rVV10 run on URh2Ge2 in P4/nmm, (100) surface, 8.3 Å film (remark: not the ground state; doubtful: it includes the strain energy of another functional's geometry) finished: specific surface energy = 1.26 J m-2
r2SCAN+rVV10 run on orthorhombic TiMoNi2Al4 in Pmm2, niobium substituting for molybdenum, 1 in 4 finished: electronic density of states near the Fermi level (within about 0.4 eV) = 0.648 states/eV per atom